First-principles data

W in Im-3m, Si on W's site at the 1/2⟨111⟩ edge dislocation, Burgers vector 1/2⟨111⟩, line along ⟨112⟩, glide plane (110), one defect per 7.7 Å of line
functional: DFT-PBEsol
shortest bond length of Si at the dislocation core: 2.45 Å
Löwdin atomic charge of Si at the dislocation core: -0.26 e
distance from the dislocation core center to the most stable site: 1.0 Å
excess Voronoi cell volume at its preferred segregation site in the solute-free core: -2.8 %

InP in F-43m, no. 216, Si_In at the In core of the 90° Shockley partial dislocation, Burgers vector 1/6⟨112⟩, line along ⟨110⟩, glide plane (111), core structure: glide set, with the double-period reconstruction, one defect per 16.7 Å of line
functional: DFT-r2SCAN
d_NN(Si) at the dislocation core, q = +1: 2.27 Å
net atomic charge of Si at the dislocation core from Löwdin population analysis, charge state +1: 0.49 e
distance from the dislocation core center to the most stable site, q = +1: 4.8 Å
ΔV/V (Voronoi) of its most favorable site in the clean core (q = +1): -4.1 %

Mo in Im-3m, Si on Mo's site at the 1/2⟨111⟩ screw dislocation, Burgers vector 1/2⟨111⟩, line along ⟨111⟩, one defect per 8.1 Å of line
functional: DFT-PBEsol
d_NN(Si) in the bulk: 2.71 Å
Löwdin atomic charge on Si (bulk): -0.34 e

Cu in Fm-3m, no. 225, substitutional Si on the Cu site at the 1/2⟨110⟩ edge dislocation, slip vector 1/2⟨110⟩ on (111), line sense along ⟨112⟩, one defect per 8.7 Å of dislocation length
functional: DFT-PBEsol
d_NN(Si) in the bulk: 2.51 Å
Löwdin atomic charge on Si (bulk): -1.04 e

Ge in Fd-3m, no. 227, silicon replacing germanium at the Shockley partial of 30° character, Burgers vector 1/6⟨112⟩, line along ⟨110⟩, glide plane (111), core structure: glide set, with its core atoms paired along the line, one defect per 16.1 Å of line
functional: DFT-r2SCAN
d_NN(Si) at the dislocation core, q = 0: 2.37 Å
net atomic charge of Si at the dislocation core from Löwdin population analysis, charge state 0: 0.14 e
distance from the dislocation core center to the most stable site, q = 0: 4.3 Å
ΔV/V (Voronoi) of its most favorable site in the clean core (q = 0): -4.8 %

GaAs in F-43m, no. 216, silicon on the arsenic sublattice at the Ga-core 90° Shockley partial dislocation, Burgers vector 1/6⟨112⟩, line along ⟨110⟩, glide plane (111), core structure: glide set, with the double-period reconstruction, one defect per 16.0 Å of line
functional: DFT-r2SCAN
d_NN(Si) at the dislocation core, q = +1: 2.36 Å
net atomic charge of Si at the dislocation core from Löwdin population analysis, charge state +1: -0.02 e
distance from the dislocation core center to the most stable site, q = +1: 0.4 Å
ΔV/V (Voronoi) of its most favorable site in the clean core (q = +1): 2.2 %

Ir in Fm-3m, no. 225, Si solute substituting for Ir at the 60° dislocation with Burgers vector 1/2⟨110⟩, slip vector 1/2⟨110⟩ on (111), line sense along ⟨110⟩, one defect per 8.1 Å of dislocation length
functional: DFT-PBEsol
d_NN(Si) in the bulk: 2.67 Å
Löwdin atomic charge on Si (bulk): -0.21 e

GaN in P63mc, Si on Ga's site at the threading screw (c-type) dislocation, Burgers vector [0001], line along [0001], lowest core structure found, one defect per 10.4 Å of line
functional: DFT-r2SCAN
d_NN(Si), bulk, q = +1: 1.78 Å
Löwdin partial charge of Si in the bulk for the +1 charge state: 1.46 e

Al in Fm-3m, no. 225, substitutional Si on the Al site at the 1/2⟨110⟩ edge dislocation, slip vector 1/2⟨110⟩ on (111), line sense along ⟨112⟩, one defect per 9.8 Å of dislocation length
functional: DFT-PBEsol
shortest bond length of Si at the dislocation core: 2.63 Å
Löwdin atomic charge of Si at the dislocation core: 0.02 e
distance from the dislocation core center to the most stable site: 3.4 Å
excess Voronoi cell volume at its preferred segregation site in the solute-free core: -2.0 %

Ru in P6_3/mmc, no. 194, Si substituting for Ru at the basal ⟨a⟩ edge dislocation, 1/3⟨11-20⟩(0001) slip system, line direction ξ = ⟨1-100⟩, 1 defect per 9.3 Å of line length
functional: DFT-PBEsol
shortest bond length of Si at the dislocation core: 2.37 Å
Löwdin atomic charge of Si at the dislocation core: -0.23 e
distance from the dislocation core center to the most stable site: 1.1 Å
excess Voronoi cell volume at its preferred segregation site in the solute-free core: -0.6 %

Ag in Fm-3m, Si on Ag's site at the 1/2⟨110⟩ edge dislocation, Burgers vector 1/2⟨110⟩, line along ⟨112⟩, glide plane (111), one defect per 9.9 Å of line
functional: DFT-PBEsol
shortest bond length of Si at the dislocation core: 2.64 Å
Löwdin atomic charge of Si at the dislocation core: -0.98 e
distance from the dislocation core center to the most stable site: 6.4 Å
excess Voronoi cell volume at its preferred segregation site in the solute-free core: -2.0 %